Simulation summary

C at the coincidence interface of Cu(111) with C-terminated 3C-SiC(-1-1-1), most stable interstitial site, one solute atom per 0.72 nm², matched at 13:9 surface cells, rotated by 13.9°, SiC strained by -1.4% and -1.4%; r2SCAN (remark: not checked against measurements; an idealized interface, with no sites tried inside the SiC); E_seg relative to an interstitial site in bulk Cu (negative if bound) -0.31 eV
B at the Cu(111)/Ta-terminated rock-salt TaN(111) coincidence interface, one solute atom per 0.72 nm², matched at 13:9 surface cells, rotated by 13.9°, TaN strained by -2.3% and -2.3%; PBEsol (remark: not checked against measurements; an idealized interface, with no sites tried inside the TaN; the partner has distorted); E_seg at the most stable segregation site, relative to an interstitial site in bulk Cu (negative if bound) -1.78 eV
H at the Σ7 (111) twist grain boundary in fcc Cu, one solute atom per 1.16 nm²; RPBE (remark: the same calculation in r2SCAN missed its lab check); E_seg at the most stable segregation site, relative to an interstitial site in bulk Cu (negative if bound) -0.11 eV